Simulation summary

isolated Al adatom on Cu(100) under 1.5% biaxial compressive strain / RPBE (remark: the same calculation in r2SCAN+rVV10 missed its lab check on metal adatoms) / E_ads (vs. isolated atom, negative = bound): -3.008 eV